{"compound": "Ba₆Si₂Bi", "space_group": "Immm", "method": "DFT-r2SCAN", "ħω_p [eV]": 1.15, "rms Fermi velocity ⟨v_F²⟩^(1/2) [×10⁵ m/s]": 2.86, "λ × ρ_0 [×10⁻¹⁶ Ω m²]": 115, "ħω_p,min [eV]": 0.80, "largest intraband plasma frequency [eV]": 1.55, "product of resistivity and electron mean free path along the most favourable axis [×10⁻¹⁶ Ω m²]": 67.0}
{"compound": "Sc₂Rh₅Ge", "space_group": "Pbam", "method": "DFT-r2SCAN", "ħω_p [eV]": 3.13, "rms Fermi velocity ⟨v_F²⟩^(1/2) [×10⁵ m/s]": 3.18, "λ × ρ_0 [×10⁻¹⁶ Ω m²]": 17.1, "ħω_p,min [eV]": 2.64, "largest intraband plasma frequency [eV]": 3.37, "product of resistivity and electron mean free path along the most favourable axis [×10⁻¹⁶ Ω m²]": 13.5}
{"compound": "PdAuAl₂", "space_group": "P4/mmm", "method": "DFT-r2SCAN", "ħω_p [eV]": 7.62, "rms Fermi velocity ⟨v_F²⟩^(1/2) [×10⁵ m/s]": 12.7, "λ × ρ_0 [×10⁻¹⁶ Ω m²]": 11.1, "ħω_p,min [eV]": 7.41, "largest intraband plasma frequency [eV]": 7.73, "product of resistivity and electron mean free path along the most favourable axis [×10⁻¹⁶ Ω m²]": 10.8}
{"compound": "Y₅Rh₂Te₂", "space_group": "Cmce", "method": "r2SCAN+rVV10", "ħω_p [eV]": 1.48, "rms Fermi velocity ⟨v_F²⟩^(1/2) [×10⁵ m/s]": 2.22, "λ × ρ_0 [×10⁻¹⁶ Ω m²]": 55.7, "ħω_p,min [eV]": 1.02, "largest intraband plasma frequency [eV]": 1.71, "product of resistivity and electron mean free path along the most favourable axis [×10⁻¹⁶ Ω m²]": 44.6}